VMnNiGa in F-43m / SevenNet-0 (machine-learned potential) / energy of mixing ΔE_mix (reference states: VMn2Ga and VNi2Ga, both in space group Fm-3m) 7.779 meV/atom